The (116) surface plane of Ni₇ZnP₂ (I4/mmm, no. 139) (slab: large) was studied in RPBE, where its N adsorption energy (RPBE) equals -0.27 eV, its O adsorption energy (RPBE) equals -0.05 eV and its RPBE adsorption energy of N relative to that of O equals -0.219 eV. Ta₃W₄ (I4/mmm, no. 139) (slab: large) was studied in RPBE (remark: −1.94 eV on another face), where its N adsorption energy (RPBE) equals -2.17 eV. Within RPBE, the (150) surface plane of SrGaGe₂ (Cmcm, no. 63) is found to have a N adsorption energy (RPBE) of 0.20 eV. Within RPBE, the (100) surface of ScCoAl (Amm2) is found to have a N adsorption energy (RPBE) of -1.26 eV.